DFT results

Q: What does PBE0-D3(BJ)//ωB97X-D3(BJ) give for H-atom loss on electron ionization of gaseous InH<sub>3</sub> (products: InH<sub>2</sub>⁺ + H + 2 e⁻) (remark: not checked against measurements)?
A: The reaction threshold energy from thermochemistry at 0 K is 9.62 eV.

Task: estimate the PBE0-D3(BJ)//ωB97X-D3(BJ) result for the gas-phase ion-pair formation e⁻ + n-C4H10 → nBu⁺ (rearranged) + H⁻ + e⁻ (parent molecule: butane) (remark: not checked against measurements).
Answer: reaction threshold energy from thermochemistry at 0 K 10.59 eV

Task: estimate the CCSD(T)//ωB97X-D3(BJ) result for the electron-induced dipolar dissociation of gaseous PbOF into O⁻ and PbF⁺ (remark: not checked against measurements).
Answer: reaction threshold energy from thermochemistry at 0 K 8.78 eV

Task: estimate the CCSD(T)//ωB97X-D3(BJ) result for the gas-phase dissociative electron attachment e⁻ + SeMe(iPr) → Se(iPr)⁻ + CH3 (remark: not checked against measurements).
Answer: reaction threshold energy from thermochemistry at 0 K 0.75 eV

Task: estimate the r2SCAN-D4//ωB97X-D3(BJ) result for H-atom loss on electron ionization of gaseous GaHBr<sub>2</sub> (products: GaBr<sub>2</sub>⁺ + H + 2 e⁻) (remark: not checked against measurements).
Answer: reaction threshold energy from thermochemistry at 0 K 11.01 eV

Task: estimate the B2GP-PLYP-D3(BJ)//ωB97X-D3(BJ) result for the electron-induced dipolar dissociation of gaseous CdBr<sub>2</sub> into Br⁻ and CdBr⁺ (remark: not checked against measurements).
Answer: reaction threshold energy from thermochemistry at 0 K 8.58 eV

Task: estimate the r2SCAN-D4//ωB97X-D3(BJ) result for H-atom loss on electron ionization of gaseous SiH<sub>2</sub>Cl<sub>2</sub> (products: SiHCl<sub>2</sub>⁺ + H + 2 e⁻) (remark: not checked against measurements).
Answer: reaction threshold energy from thermochemistry at 0 K 11.60 eV

Q: What does PBE0-D3(BJ)//ωB97X-D3(BJ) give for the gas-phase dissociative electron attachment e⁻ + AlH(OMe) → AlH + OCH3⁻ (remark: not checked against measurements)?
A: The reaction threshold energy from thermochemistry at 0 K is 2.00 eV.

Q: What does PBE0-D3(BJ)//ωB97X-D3(BJ) give for the gas-phase DEA reaction RuF(CO) + e⁻ → Ru(CO)⁻ + F (remark: not checked against measurements)?
A: The reaction threshold energy from thermochemistry at 0 K is 3.23 eV.

Task: estimate the PBE0-D3(BJ)//ωB97X-D3(BJ) result for dissociative electron capture by C(OH) to form C + OH⁻ in the gas phase (remark: not checked against measurements).
Answer: reaction threshold energy from thermochemistry at 0 K 4.06 eV

Q: What does r2SCAN-D4//ωB97X-D3(BJ) give for electron ionization of gaseous Ru(CO)<sub>3</sub>(NH<sub>3</sub>) with neutral loss of Ru(CO)<sub>3</sub> to leave NH<sub>3</sub>⁺ and 2 free electrons (remark: not checked against measurements)?
A: The reaction threshold energy from thermochemistry at 0 K is 11.43 eV.

Task: estimate the ωB97M-V//ωB97X-D3(BJ) result for the reaction Al(OAc)(g) + e⁻ → Al⁻(g) + OAc(g) (remark: not checked against measurements).
Answer: reaction threshold energy from thermochemistry at 0 K 5.19 eV

Q: What does B2GP-PLYP-D3(BJ)//ωB97X-D3(BJ) give for the gas-phase reaction e + GeBr<sub>3</sub>I → GeBr<sub>2</sub>I + Br⁺ + 2e (remark: not checked against measurements)?
A: The reaction threshold energy from thermochemistry at 0 K is 14.69 eV.

Task: estimate the r2SCAN-D4//ωB97X-D3(BJ) result for the gas-phase DEA reaction RuO<sub>3</sub>F + e⁻ → RuO<sub>3</sub>⁻ + F (remark: not checked against measurements).
Answer: reaction threshold energy from thermochemistry at 0 K 0.52 eV

Q: What does ωB97M-V//ωB97X-D3(BJ) give for the gas-phase ion-pair formation e⁻ + HfCpF → HfCp⁺ + F⁻ + e⁻ (remark: not checked against measurements; spin-contaminated; a ground state's spin is unsure)?
A: The reaction threshold energy from thermochemistry at 0 K is 9.57 eV.

Q: What does ωB97M-V//ωB97X-D3(BJ) give for the gas-phase dipolar dissociation e⁻ + PbO → Pb⁺ + O⁻ + e⁻ (remark: not checked against measurements; unsure, as CCSD(T) disagrees)?
A: The reaction threshold energy from thermochemistry at 0 K is 9.32 eV.